First-principles data

Calculations on Na2Li2Cu4S5 [I-4m2] with r2SCAN+rVV10 yield a density of 3.68 g/cm³, an energy above competing phases of 73 meV/atom, a cohesive energy of 3.65 eV/atom and a states at Fermi level of 0.45 per eV per atom. Calculations on CaGe3Te4 [R3m] with r2SCAN+rVV10 yield a density of 5.45 g/cm³, an energy above competing phases of 52 meV/atom and a cohesive energy of 3.53 eV/atom. Calculations on Tl2HgGeTe4 [I-42m] with r2SCAN+rVV10 yield a density of 7.84 g/cm³, an energy above competing phases of -15 meV/atom and a cohesive energy of 2.68 eV/atom. Calculations on PdCaH2 [P4/mmm] with DFT (r2SCAN) yield a density of 5.14 g/cm³, an energy above competing phases of 9 meV/atom and a states at Fermi level of 0.25 per eV per atom. With DFT (PBEsol), we obtain for TcTi2 [I4/mmm] a density of 7.03 g/cm³ and a states at Fermi level of 1.40 per eV per atom. With r2SCAN+rVV10, we obtain for Li2Se [P4_2/mnm] a density of 2.47 g/cm³, an energy above competing phases of 124 meV/atom and a cohesive energy of 3.28 eV/atom. When Li2Se (Fm-3m) is measured, the density is 2.91 g/cm³ and the cohesive energy is 3.34 eV per atom (heats of formation). With DFT (r2SCAN), we obtain for Pb2Rh4MgSc [R-3m] a density of 11.07 g/cm³, a cohesive energy of 4.65 eV/atom and a states at Fermi level of 0.538 per eV per atom. With r2SCAN+rVV10, we obtain for Ga2KI3Br4 [P-1] a density of 4.03 g/cm³, an energy above competing phases of 16 meV/atom and a cohesive energy of 2.74 eV/atom. Calculations on SnIr3Sc3P2 [P-6] with DFT (r2SCAN) yield a density of 10.09 g/cm³, an energy above competing phases of 92 meV/atom, a cohesive energy of 5.91 eV/atom and a states at Fermi level of 0.48 per eV per atom. With r2SCAN+rVV10, we obtain for InLiI2 [P6_3/mmc] a density of 4.71 g/cm³, an energy above competing phases of 54 meV/atom and a cohesive energy of 2.67 eV/atom. With DFT (r2SCAN), we obtain for PdAs2 [Pa-3] a density of 7.77 g/cm³, an energy above competing phases of -101 meV/atom, a cohesive energy of 3.63 eV/atom and a states at Fermi level of 0.15 per eV per atom. In the lab, it shows a density of 7.94 g/cm³ (pyrite, 298 K). Calculations on RbI2 [P-1] with rev-vdW-DF2 yield a density of 4.01 g/cm³ and an energy above competing phases of 53 meV/atom.